r²SCAN+rVV10 gives a surface Zn atom (bonded to 3 O, and to O of the adsorbate; 1.3 Å below the adsorbate-free surface's top heavy atom; one of 2 alike) beside the adsorbed product of the step OH* + tBuOH → OtBu* + H2O on ZnO(0001) (wurtzite, hydroxylated, 5.6 bridging OH/nm²) (surface coverage 0.92 nm⁻²) (remark: the slab has an unscreened polarization field; the product may have lower forms) a bond length Zn-O of 1.95 Å and a bond length Zn-O (to the adsorbate) of 2.08 Å.